Ru$_{5}$VTa$_{4}$ (space group P4/mmm) | r²SCAN | colour CIELAB (L*): 79 | colour CIELAB (a*): -1 | colour CIELAB (b*): -3 | colour CIELAB (C*): 3
Co$_{3}$CeB$_{2}$ (space group P6/mmm) | r²SCAN | colour CIELAB (L*): 80 | colour CIELAB (a*): -1 | colour CIELAB (b*): 1 | colour CIELAB (C*): 1
InIrRhHf (space group F-43m) | r²SCAN | colour CIELAB (L*): 71 | colour CIELAB (a*): 9 | colour CIELAB (b*): 2 | colour CIELAB (C*): 9
Zr2CBi2 (space group R-3m) | r²SCAN+rVV10 | colour CIELAB (L*): 80 | colour CIELAB (a*): -1 | colour CIELAB (b*): 4 | colour CIELAB (C*): 4
GaCu$_{2}$Ca$_{2}$ (space group Immm) | r²SCAN | colour CIELAB (L*): 85 | colour CIELAB (a*): -2 | colour CIELAB (b*): 7 | colour CIELAB (C*): 7
IrYbGe$_{3}$ (space group I4mm) | r²SCAN | colour CIELAB (L*): 78 | colour CIELAB (a*): 4 | colour CIELAB (b*): 5 | colour CIELAB (C*): 7
Hf5ZrZn4 (space group P4/mmm) | r²SCAN | colour CIELAB (L*): 79 | colour CIELAB (a*): 0.00 | colour CIELAB (b*): 0.00 | colour CIELAB (C*): 0.00
Rh$_{12}$YB$_{6}$ (space group R-3m) | r²SCAN | colour CIELAB (L*): 82 | colour CIELAB (a*): 0.00 | colour CIELAB (b*): 3 | colour CIELAB (C*): 3
SnZrTe (space group I4/mmm) | r²SCAN | colour CIELAB (L*): 76 | colour CIELAB (a*): 3 | colour CIELAB (b*): 2 | colour CIELAB (C*): 3
Zn$_{5}$PdCa$_{2}$ (space group Cmcm) | r²SCAN | colour CIELAB (L*): 89 | colour CIELAB (a*): -1 | colour CIELAB (b*): 3 | colour CIELAB (C*): 3
CuIrMg (space group Imma) | r²SCAN | colour CIELAB (L*): 79 | colour CIELAB (a*): 1 | colour CIELAB (b*): 0.00 | colour CIELAB (C*): 1
ZnZrSc$_{4}$ (space group P4/mmm) | r²SCAN | colour CIELAB (L*): 75 | colour CIELAB (a*): 4 | colour CIELAB (b*): 3 | colour CIELAB (C*): 5
Rh$_{2}$RuTa$_{3}$ (space group P4/mmm) | r²SCAN | colour CIELAB (L*): 79 | colour CIELAB (a*): -1 | colour CIELAB (b*): -1 | colour CIELAB (C*): 1
Zn$_{5}$AgPd$_{2}$ (space group I4/mmm) | r²SCAN | colour CIELAB (L*): 90 | colour CIELAB (a*): -4 | colour CIELAB (b*): 23 | colour CIELAB (C*): 23
Sn$_{3}$TeSe$_{8}$ (space group R-3m) | r²SCAN+rVV10 | colour CIELAB (L*): 67 | colour CIELAB (a*): -1 | colour CIELAB (b*): -6 | colour CIELAB (C*): 6
Zn$_{2}$IrMg (space group Fm-3m) | r²SCAN | colour CIELAB (L*): 80 | colour CIELAB (a*): 1 | colour CIELAB (b*): 6 | colour CIELAB (C*): 6
Heusler Co2MnSb (space group Fm-3m) | r²SCAN | colour CIELAB (L*): 75 | colour CIELAB (a*): -6 | colour CIELAB (b*): -3 | colour CIELAB (C*): 6
Pd$_{8}$YSr$_{3}$ (space group R3m) | r²SCAN | colour CIELAB (L*): 79 | colour CIELAB (a*): 2 | colour CIELAB (b*): 7 | colour CIELAB (C*): 7
PtAg6Au5 (space group Immm) | r²SCAN | colour CIELAB (L*): 85 | colour CIELAB (a*): 1 | colour CIELAB (b*): 15 | colour CIELAB (C*): 15
GaNi$_{3}$Sc$_{4}$ (space group R-3m) | r²SCAN | colour CIELAB (L*): 67 | colour CIELAB (a*): 3 | colour CIELAB (b*): -7 | colour CIELAB (C*): 7
Pt3Cu8 (space group C2/m) | r²SCAN | colour CIELAB (L*): 83 | colour CIELAB (a*): 1 | colour CIELAB (b*): 5 | colour CIELAB (C*): 5
La$_{2}$GeS (space group I4$_{1}$/amd) | r²SCAN+rVV10 | colour CIELAB (L*): 63 | colour CIELAB (a*): 3 | colour CIELAB (b*): -1 | colour CIELAB (C*): 3
Cu$_{4}$CaGe$_{2}$ (space group R-3m) | r²SCAN | colour CIELAB (L*): 83 | colour CIELAB (a*): -6 | colour CIELAB (b*): 27 | colour CIELAB (C*): 27
PtRhV$_{2}$H (space group P4/mmm) | r²SCAN | colour CIELAB (L*): 83 | colour CIELAB (a*): 1 | colour CIELAB (b*): 0.00 | colour CIELAB (C*): 1
Cu$_{2}$SrOSe (space group Cmcm) | r²SCAN | colour CIELAB (L*): 62 | colour CIELAB (a*): -3 | colour CIELAB (b*): -1 | colour CIELAB (C*): 4
Zn$_{3}$Y$_{2}$ (space group Immm) | r²SCAN | colour CIELAB (L*): 81 | colour CIELAB (a*): 2 | colour CIELAB (b*): 14 | colour CIELAB (C*): 14
CuMg$_{8}$ (space group I4/mmm) | r²SCAN | colour CIELAB (L*): 96 | colour CIELAB (a*): 0.00 | colour CIELAB (b*): 0.00 | colour CIELAB (C*): 0.00
Sn$_{3}$Ir$_{2}$Zr$_{3}$ (space group P-62m) | r²SCAN | colour CIELAB (L*): 78 | colour CIELAB (a*): 0.00 | colour CIELAB (b*): 0.00 | colour CIELAB (C*): 0.00
Sc$_{6}$P$_{5}$ (space group C2/m) | r²SCAN | colour CIELAB (L*): 71 | colour CIELAB (a*): 0.00 | colour CIELAB (b*): 0.00 | colour CIELAB (C*): 1
AlCu$_{2}$Zr$_{2}$ (space group Cmmm) | r²SCAN | colour CIELAB (L*): 78 | colour CIELAB (a*): 0.00 | colour CIELAB (b*): 3 | colour CIELAB (C*): 3
Ag3Bi4S8 (space group C2/m) | r²SCAN | colour CIELAB (L*): 72 | colour CIELAB (a*): 0.00 | colour CIELAB (b*): -2 | colour CIELAB (C*): 2
Ga$_{4}$ZnRh$_{5}$ (space group P4/mmm) | r²SCAN | colour CIELAB (L*): 75 | colour CIELAB (a*): -1 | colour CIELAB (b*): -1 | colour CIELAB (C*): 1